[r²SCAN] La2Ir4GaP3 [P-4m2]: permittivity at 633 nm (ε1) = 3.7, permittivity at 633 nm (ε2) = 16
[r²SCAN] HfTiC [Pmmn]: permittivity at 633 nm (ε1) = 3.4, permittivity at 633 nm (ε2) = 15
[r²SCAN] Y2ZrAlN [P4/mmm]: permittivity at 633 nm (ε1) = 7.5, permittivity at 633 nm (ε2) = 27
[r²SCAN] Mo₂Ga₂C [P6₃/mmc]: permittivity at 633 nm (ε1) = 13, permittivity at 633 nm (ε2) = 26